K4CaZnSe4 [I222] by HSE06 → calculated smallest valence-to-conduction band separation at the same k-point 3.26 eV
tetragonal LaPd2Pt2Cd4 [I4/mmm, #139] by PBEsol → formation energy -0.55 eV atom⁻¹
orthorhombic NaAuTe2 [Cmcm, #63] by r2SCAN+rVV10 → density 5.92 g/cm^3, cohesive energy 2.88 eV atom⁻¹
cubic CaPd3 [Pm-3m, #221] by r2SCAN → density 8.74 g/cm^3, cohesive energy 4.12 eV atom⁻¹, N(EF) 0.724 per eV per atom
orthorhombic CsBaBi [Pnma, #62] by HSE06 → atomic volume 50.9 Å^3/atom
B1 LaN by r2SCAN+rVV10 → net magnetic moment μ 0.00 μ_B/atom
BaCuZnAs2 [I-4m2] by phonons alone in PBEsol, at 300 K → electron MFP at 300 K 4.8 nm
tetragonal K2HgSiSe4 [I-42m, #121] by r2SCAN+rVV10, quasi-harmonic to first order → direction-averaged linear expansion coefficient αL(300 K) computed with the r2SCAN functional 24.9 ×10⁻⁶ K⁻¹, r2SCAN Grüneisen parameter γ at 300 K 1.35